Simulation summary

## AlZnSc2 (P4/mmm), +2% equibiaxial strain in (110)
HSEsol results
V/N: 19 Å^3/atom

## CdSrOSe (P63mc)
HSE06 results
remark: doubtful: it includes the strain energy of another functional's geometry
ΔHf: -1.8 eV atom⁻¹

## BiLi2IO6 (Fm-3m)
HSE06 results
remark: doubtful: two programs disagree under PBEsol
theoretical bandgap energy: 2.3 eV

## Ba2LaTaO6 (R-3), -3% biaxial strain in the (0001) plane
HSE06 results
theoretical bandgap energy: 4.8 eV

## B2 PdMn, +1% equibiaxial strain in (110)
r2SCAN+rVV10 results
remark: not the ground state
DOS within ~0.2 eV of EF: 0.505 states/eV per atom
electron spin polarization in an energy window around EF: -44.58 %
maximum atom-resolved spin moment: 4.244 μB
experimental value: unstrained PdMn (P4/mmm): ordered moment = 4.4 μB (for Mn, neutron diffraction)

## Zn6CuPd2 (P-62m)
r2SCAN+SOC results
DOS within ~0.2 eV of EF: 0.246 states/eV per atom

## FeSi-type ruthenium monosilicide (P213)
PBEsol results
V/N: 13 Å^3/atom

## Al2Ga3P2Sb3 (R3m), +1% (0001) biaxial strain, out-of-plane dimension fixed
PBEsol results
ΔE vs. the undeformed cell: 2.396 meV/atom
average in-plane stress (tensile positive): 1.496 GPa

## IrCdKH6 (F-43m)
BLYP+D3(BJ)+SOC results
ΔHf: -0.1 eV atom⁻¹

## Ta6CSb (R-3)
HSE06 results
remark: without LO-TO splitting
highest phonon wavenumber at q = 0 (without LO–TO splitting): 704 cm⁻¹

## ZnCo2Si (Cmmm)
rMS-RPBEl results
DOS within ~0.4 eV of EF: 0.487 states/eV per atom

## β-beryllium monoxide, +1% equibiaxial strain in (110)
r2SCAN results
ΔE vs. the undeformed cell: 1.965 meV/atom
average in-plane stress (tensile positive): 4.804 GPa

## Al2InPAs2 (P3m1), +2% uniaxial strain parallel to [0001]
PET-MAD-S 1.6 (machine-learned potential) results
ΔE vs. the undeformed cell: 3.558 meV/atom
axial stress under uniaxial loading (tensile positive): 2.408 GPa

## SnPdPt (C2/m)
PET-OMat-S (machine-learned potential) results
ΔHf: -0.4 eV atom⁻¹

## BiLu3O4Br4 (I4mm)
PBEsol results
remark: doubtful: it includes the strain energy of another functional's geometry
ΔHf: -2.5 eV atom⁻¹

## Al4In4P3As5 (Cm)
PBEsol results
theoretical minimum direct band gap: 0.850 eV

## LaFrO2 (P63/mmc)
HSE06 results
remark: without LO-TO splitting
highest phonon wavenumber at q = 0 (without LO–TO splitting): 433 cm⁻¹

## WVSiGe3 (Amm2)
PBEsol results
vL (polycrystal): 6.282 km s⁻¹
aggregate shear-wave velocity VS: 3.908 km s⁻¹
Debye temperature derived from elastic moduli: 529.4 K

## Cd3SrO4 (Pm-3m)
r2SCAN results
lowest optical phonon frequency at Γ (imaginary shown as negative): 97.70 cm⁻¹

## Al3GaIn4As8 (I-4m2)
r2SCAN results
theoretical minimum direct band gap: 0.862 eV

## orthorhombic tricopper germanide, +2% equibiaxial strain in (010)
r2SCAN results
DOS within ~0.2 eV of EF: 0.269 states/eV per atom
average in-plane stress (tensile positive): 3.541 GPa

## CoPtSi2 (Pmc21)
r2SCAN+rVV10 results
DOS within ~0.2 eV of EF: 0.189 states/eV per atom

## Te4Bi3AsSe2 (Cm)
optB86b-vdW results
remark: doubtful: the gap is so narrow that the bands may be crossed or inverted
theoretical bandgap energy: 0.1 eV

## ordered Ta0.5Nb0.5 (P21/m)
r2SCAN results
lattice constant a: 2.866 angstrom
length of lattice vector b: 4.657 angstrom
lattice constant c: 5.492 angstrom
ρ: 12.61 g/cm³
average distance from each atom to its closest neighbor: 2.832 angstrom
cell angle beta (conventional cell): 100.3 deg